Computed values

According to r²SCAN, YMgInSn [Pmmm] has a density of states at the Fermi energy including spin-orbit interaction of 0.42 per eV per atom.
At the r²SCAN+rVV10 level, La6PtSe5 [C2/m] shows a density of states at the Fermi energy including spin-orbit interaction of 0.48 per eV per atom.
At the r²SCAN level, La2Au2Zn3 [C2/m] shows a density of states at the Fermi energy including spin-orbit interaction of 0.51 per eV per atom.
According to r²SCAN, HfRh [Immm] has a density of states at the Fermi energy including spin-orbit interaction of 0.43 per eV per atom and a cohesion energy calculated with SO coupling of 6.58 eV/atom.
At the r²SCAN level, AgAu6Zn3 [P2_1/m] shows a density of states at the Fermi energy including spin-orbit interaction of 0.27 per eV per atom.
According to r²SCAN+rVV10, Ba6AuSe2I3 [C2/m] has a density of states at the Fermi energy including spin-orbit interaction of 0.34 per eV per atom.
At the r²SCAN level, Ba3Pt2Sn4 [C2/m] shows a density of states at the Fermi energy including spin-orbit interaction of 0.56 per eV per atom.
At the r²SCAN level, SrCaAu10 [Pmmm] shows a density of states at the Fermi energy including spin-orbit interaction of 0.32 per eV per atom.
According to r²SCAN, LaRuIrP2 [P4/nmm] has a density of states at the Fermi energy including spin-orbit interaction of 0.30 per eV per atom and a cohesion energy calculated with SO coupling of 5.78 eV/atom.
According to r²SCAN, Hf2PSe [R3m] has a density of states at the Fermi energy including spin-orbit interaction of 0.57 per eV per atom.
According to r²SCAN, ScNiCuSn [F-43m] has a density of states at the Fermi energy including spin-orbit interaction of 0.38 per eV per atom.
According to r²SCAN, Sc6GeTe3Se2 [C2/m] has a density of states at the Fermi energy including spin-orbit interaction of 0.50 per eV per atom.
According to r²SCAN, Nb2IrB2 [P4/mbm] has a density of states at the Fermi energy including spin-orbit interaction of 0.67 per eV per atom and a cohesion energy calculated with SO coupling of 7.04 eV/atom.
According to r²SCAN, TiNbSn [I4/mmm] has a density of states at the Fermi energy including spin-orbit interaction of 0.60 per eV per atom.
According to r²SCAN, Y2IrCu [Fm-3m] has a density of states at the Fermi energy including spin-orbit interaction of 0.55 per eV per atom and a cohesion energy calculated with SO coupling of 5.21 eV/atom.
According to r²SCAN, Y4PtGa3 [Pmm2] has a density of states at the Fermi energy including spin-orbit interaction of 0.81 per eV per atom.
At the r²SCAN level, La2IrPd3As4 [P-4m2] shows a density of states at the Fermi energy including spin-orbit interaction of 0.36 per eV per atom.
At the r²SCAN+U+rVV10 level, Hg2V3Br8 [C2/m] shows a density of states at the Fermi energy including spin-orbit interaction of 0.33 per eV per atom.
At the r²SCAN level, Ca12Pd6Bi [Im-3] shows a density of states at the Fermi energy including spin-orbit interaction of 0.52 per eV per atom.
According to r²SCAN, Au5As [P4/mmm] has a density of states at the Fermi energy including spin-orbit interaction of 0.30 per eV per atom.
According to r²SCAN, CaAuGaAl [Cmc2_1] has a density of states at the Fermi energy including spin-orbit interaction of 0.27 per eV per atom.
According to r²SCAN, PuAgGa [P-6m2] has a density of states at the Fermi energy including spin-orbit interaction of 0.70 per eV per atom.
According to r²SCAN, V3W2Mo3 [Immm] has a density of states at the Fermi energy including spin-orbit interaction of 0.52 per eV per atom.
According to r²SCAN, Y2IrPtAl4 [Amm2] has a density of states at the Fermi energy including spin-orbit interaction of 0.52 per eV per atom and a cohesion energy calculated with SO coupling of 5.26 eV/atom.
According to r²SCAN, TiNbPtAl [Pmmm] has a density of states at the Fermi energy including spin-orbit interaction of 0.65 per eV per atom and a cohesion energy calculated with SO coupling of 5.62 eV/atom.
At the r²SCAN+U level, AmV2(P2O7)2 [P-1] shows a density of states at the Fermi energy including spin-orbit interaction of 0.34 per eV per atom.
At the r²SCAN level, Rh2SnBi [P2_1/c] shows a density of states at the Fermi energy including spin-orbit interaction of 0.22 per eV per atom.
At the r²SCAN+rVV10 level, Y4SnBi3 [Pm-3m] shows a density of states at the Fermi energy including spin-orbit interaction of 0.30 per eV per atom.
At the r²SCAN level, BaAuSnGe2 [I4mm] shows a density of states at the Fermi energy including spin-orbit interaction of 0.25 per eV per atom.
At the r²SCAN level, Ba2Pd12Sn7 [P-3] shows a density of states at the Fermi energy including spin-orbit interaction of 0.51 per eV per atom.
According to r²SCAN+rVV10, Sr8SnBi5 [I-4] has a density of states at the Fermi energy including spin-orbit interaction of 0.51 per eV per atom.
According to r²SCAN, Sc2HfP3 [C2/m] has a density of states at the Fermi energy including spin-orbit interaction of 0.25 per eV per atom and a cohesion energy calculated with SO coupling of 5.66 eV/atom.